γ-WO3, +3% uniaxial strain along [010]
functional: HSE06
remark: doubtful: the cells may differ in a second way, such as a distortion that only some of them made, so their differences needn't come from the stated change; without LO-TO splitting
highest zone-center phonon: 1112 cm-1

trigonal Cd3MgSeTe3 (space group P3m1)
functional: HSE06
calculated smallest direct gap: 1.410 eV

YbHgSn (space group P63mc), -1% biaxial strain in the (0001) plane
functional: r2SCAN+SOC
volume: 25.1 Å³/atom

rhombohedral sodium gallium oxide (NaGaO2) (space group R-3m), +3% biaxial strain in the (0001) plane
functional: HSE06
calculated smallest direct gap: 4.735 eV
energy relative to the unstrained cell: 20.65 meV/atom
mean in-plane stress, positive in tension: 10.25 GPa

tetragonal scandium hafnium vanadium phosphide (ScHfV2P2) (space group I4mm)
functional: LDA
calculated band gap: 0.00 eV

cubic CaPdAg4 intermetallic (space group F-43m)
functional: HISS
volume: 19.8 Å³/atom

HfNH (space group F-43m)
functional: PBEsol
bulk modulus: 219 GPa

orthorhombic Ge3SeTe2 (space group Immm)
functional: PET-OMat-S (machine-learned potential)
lowest optical phonon at the zone centre (negative if imaginary): -108.2 cm⁻¹

trigonal HfSiC2 (space group P3m1)
functional: PBEsol
hole mass (harmonic mean over directions): 0.961 m_e
shear modulus (Hill average): 61.35 GPa
Young's modulus (Hill average): 164.3 GPa
elastic constant C11: 284.6 GPa
elastic constant C12: 101.7 GPa

hexagonal zirconium palladium phosphide (ZrPdP) (space group P-62m)
functional: vdW-DF2
formation energy: -0.83 eV/atom

cubic strontium aluminum iron oxide (Sr6AlFeO2) (space group Fm-3m), -1.5% uniaxial strain along [111], other dimensions held
functional: PBEsol
calculated band gap: 0.00 eV

SrMgZn3 (space group I-4m2)
functional: PBEsol
volume: 21.2 Å³/atom

hexagonal SiSe2 (space group P6_322)
functional: HSE06
calculated band gap: 1.06 eV
measured: SiSe2 (phase not stated): band gap 2.4 eV

rhombohedral Ba2MgRh intermetallic (space group R3m)
functional: r2SCAN
formation energy: -0.20 eV/atom

Al2TaC3 (space group P-3m1), -2% biaxial strain in the (10-10) plane
functional: PBEsol
volume: 9.9 Å³/atom

cubic Ti4BN3 (space group Pm-3m)
functional: PBEsol
density of states within about 0.2 eV of the Fermi level: 0.359 states/eV per atom
shear modulus (Hill average): 186.8 GPa
Young's modulus (Hill average): 455.0 GPa
elastic constant C11: 556.8 GPa
elastic constant C12: 125.3 GPa
elastic constant C44: 169.6 GPa